Computed values

With PBE, we obtain for TiCrV2O8 [C2/m, monoclinic] an average distance between Cr and its 6 nearest neighbours of 2.007 angstrom and an average distance between Ti and its 6 nearest neighbours of 2.008 angstrom.